DFT results

With r2SCAN meta-GGA, we obtain for rhombohedral SnHg<sub>2</sub>ZnTe<sub>4</sub> [R3m, #160] a computed bandgap energy of 0.00 eV.

With DD-PBE0, we obtain for tetragonal CsNa<sub>2</sub>TaSe<sub>4</sub> [I-42m, #121] a computed bandgap energy of 3.47 eV.

Calculations on monoclinic Cr<sub>2</sub>W<sub>5</sub> [C2/m, #12] with rMS-RPBEl yield a computed bandgap energy of 0.00 eV.

Experimentally, AgInTe2 (I-42d) has a band gap of 0.93 eV. With GW (G0W0@HSE06), we obtain for AgInTe2 [Pmc21] a computed bandgap energy of 0.71 eV.

Calculations on PbSnSb2O8 [C2/m] with B3PW91 yield a computed bandgap energy of 2.91 eV.

Calculations on rhombohedral Ge<sub>5</sub>Se<sub>6</sub> [R-3m, #166] with MS-B86bl yield a computed bandgap energy of 0.00 eV.

Calculations on trigonal AlGeTe<sub>3</sub> [P-31m, #162] (in the InGeTe<sub>3</sub> lattice) with GW (G0W0@PBEsol) yield a computed bandgap energy of 1.24 eV.

Calculations on Ti4PbSiC2 [P-6m2] with HSE06 hybrid DFT yield a computed bandgap energy of 0.00 eV.

Calculations on NbAs6O12 [R-3] with DFT (PBEsol) yield a computed bandgap energy of 0.00 eV.

With B1WC, we obtain for orthorhombic GaAl<sub>5</sub>SbAs<sub>5</sub> [Pmm2, #25] (under +4.5% shear between [100] and [010]) a computed bandgap energy of 1.63 eV.

Calculations on C31H27NO [P1] with DFT-LDA yield a computed bandgap energy of 1.91 eV.

Calculations on orthorhombic Cr2AuN [No. 59] with r2SCAN meta-GGA (remark: not the ground state; doubtful) yield a computed bandgap energy of 0.00 eV.

With HSE06 hybrid DFT, we obtain for monoclinic FePd<sub>8</sub>Cu<sub>2</sub> [C2/m, #12] (+2% biaxial strain parallel to (001)) a computed bandgap energy of 0.00 eV.

Calculations on tetragonal MoZn [I4/mmm, #139] (+2% biaxial strain parallel to (100)) with WC yield a computed bandgap energy of 0.00 eV.

Calculations on tetragonal CaRhCoP<sub>2</sub> [I-4m2, #119] (+1.5% biaxial strain parallel to (100)) with DFT (PBEsol) yield a computed bandgap energy of 0.00 eV.

With r2SCAN meta-GGA, we obtain for Ni2Pd8Ga [C2/m] (spins alternating (110) planes) a computed bandgap energy of 0.00 eV.

With HSE06+D3(BJ), we obtain for C34H20F4O2 [P-1] (at 3 GPa) a computed bandgap energy of 1.56 eV.

Calculations on RuRh2In3 [I4/mmm] (I4/mmm order with 67% unlike pairs) with r2SCAN meta-GGA yield a computed bandgap energy of 0.00 eV.

Calculations on orthorhombic ordered Ba<sub>0.25</sub>Ca<sub>0.75</sub>S [Cmmm, #65] with HSE06 hybrid DFT yield a computed bandgap energy of 3.21 eV.

With r2SCAN meta-GGA, we obtain for hexagonal ordered Ta<sub>0.5</sub>Nb<sub>0.5</sub>Co<sub>2</sub> [P6<sub>3</sub>mc, #186] (FM) a computed bandgap energy of 0.00 eV.

Calculations on monoclinic Cd<sub>4</sub>AtI<sub>7</sub> [Cm, #8] with HSE12 yield a computed bandgap energy of 3.12 eV.

Calculations on PdCo2PtGe2 [Amm2] (at 1.5 GPa) with HSE12s yield a computed bandgap energy of 0.00 eV.

Calculations on La2MnAlSe6 [Fm-3m] with DFT (PBEsol) yield a computed bandgap energy of 0.00 eV.

Calculations on tetragonal MgPbP<sub>2</sub> [I-42d, #122] (uniaxial ε_[001] = +2.4%, ε<sub>⊥</sub> = 0) with DFT (PBEsol) yield a computed bandgap energy of 0.32 eV.